Calculated properties

At the DFT-LDA level, LiTaPtZn (F-43m) shows an electron band mass of 0.31 m_e.

At the mBJ level, AuPbCl3 (Pm) (remark: doubtful) shows an electron band mass of 1.75 m_e.

According to r²SCAN+D3(BJ), Rb2CaSnO4 (P2/m) has an electron band mass of 0.34 m_e.

At the mTASK level, ScBi3Se4Te2 (Cm) shows an electron band mass of 0.34 m_e.

According to r2SCAN meta-GGA, Cs2KI3 (P-3m1) has an electron band mass of 0.35 m_e.

According to N12, W2MoS5Te (P3m1) (remark: doubtful: the gap is so narrow that the bands may be inverted) has an electron band mass of 0.46 m_e.

At the mBEEF level, CsInCl2 (R-3m) shows an electron band mass of 0.58 m_e.

According to SG4, NaLi2Sb (R3m) has an electron band mass of 0.12 m_e.

According to DFT (PBEsol), LaAsO3 (R3m) has an electron band mass of 1.05 m_e.

According to DFT-LDA, AgCuCdSiTe4 (I-4) (remark: doubtful: the gap is so narrow that the bands may be inverted) has an electron band mass of 0.04 m_e.

According to optB86b-vdW, YSc3In2N6 (P3m1) has an electron band mass of 0.35 m_e.

At the r²SCAN+D3(BJ) level, Bi3SbS4Te2 (Cm) shows an electron band mass of 0.30 m_e.

At the DFT-LDA level, AgZnSH (R-3m) (remark: doubtful) shows an electron band mass of 0.60 m_e.

According to DFT-LDA, MgZnSe2 (Pmn21) has an electron band mass of 0.14 m_e.

According to DFT-LDA, Al3P2As (P63mc) has an electron band mass of 0.33 m_e.

At the DFT (PBEsol) level, BeCd3TeS3 (R3m) shows an electron band mass of 0.16 m_e.

At the DFT-LDA level, AgCuZnSiSe4 (I-4) (remark: doubtful: the gap is so narrow that the bands may be inverted) shows an electron band mass of 0.06 m_e.

According to DFT (PBEsol), CsRbAl2S4 (C2) has an electron band mass of 0.33 m_e.

According to HLE16, AuAlSe2 (P42/m) has an electron band mass of 0.85 m_e.

At the r²SCAN+D3(BJ) level, CsNa2SbO4 (I-42m) shows an electron band mass of 0.46 m_e.

At the r²SCAN+rVV10+SOC level, Li2CdSiSeTe3 (Cm) shows an electron band mass of 0.26 m_e.

At the r²SCAN+D3(BJ) level, In2GaAlSb3P (Cm) (remark: doubtful: the gap is so narrow that the bands may be inverted) shows an electron band mass of 0.04 m_e.

According to r2SCAN meta-GGA, InGa3SbAs3 (Pm) (remark: doubtful: the gap is so narrow that the bands may be inverted) has an electron band mass of 0.02 m_e.

At the rMS-RPBEl level, LiTiRhPb (F-43m) (remark: doubtful) shows an electron band mass of 7.74 m_e.